Simulation summary

zinc-blende SiGe [F-43m], interstitial Mn, an ordered alloy, charge +1, spin 2, about C3v symmetry, nucleus: Ge with 4 Si at 2.39 to 2.40 Å, 4.9 Å from the atom with the most spin, mean of 3 alike by PBEsol on HSE06 geometries (remark: the isotropic part lacks core polarization) → isotropic hyperfine coupling A_iso of the ⁷³Ge nucleus -0.99 MHz, uniaxial part (A∥ − A_iso)/2 of the Ge-73 hyperfine tensor -0.41 MHz
diamond-cubic germanium, substitutional Hg atom, at the measured lattice, charge -1, spin 1/2, about Cs symmetry, nucleus: Ge with 3 Ge at 2.42 to 2.44 Å and 1 Hg at 2.59 Å, with the most spin by HSE06 (remark: probably depends on the cell's size; sensitive to the k-mesh; the isotropic part lacks core polarization) → isotropic hyperfine coupling A_iso of the ⁷³Ge nucleus -39.1 MHz, uniaxial part (A∥ − A_iso)/2 of the Ge-73 hyperfine tensor -12.3 MHz